DFT results

Crystal & Symmetry & Functional & Result \\
\hline
orthorhombic AgCrSnSe₃ & Cmcm & r²SCAN shifted to the HSE06 gap & computed absorption onset relative to the band gap 0.50 eV; energy at which direct absorption first reaches 10 per micrometre 1.77 eV; optical absorption coefficient for vertical transitions at a wavelength of 589 nm 22 per μm; photovoltaic efficiency limit of a 0.5 μm film from direct optical transitions 19.2 % \\
GeOSe & P-4 & r2SCAN & heat of formation -0.95 eV per atom \\
orthorhombic Th₃MoN₆ & Cmc2₁ & r2SCAN & electron effective mass mn* (density of states) 5.4 m_0; effective density of states in the conduction band at 300 K 3.1e+20 per cm³; energy separation between the two lowest conduction bands 0.00 eV; mh 2.0 m_0; valence band DOS mass 3.8 m_0; VB effective density of states at 300 K 1.9e+20 per cm³ \\
orthorhombic YAu₇Al₅ & Imm2 & r2SCAN & perceptual lightness L* 85; colour parameter a* -1; CIE 1976 b* coordinate 4; C* value in CIELAB color space 4 \\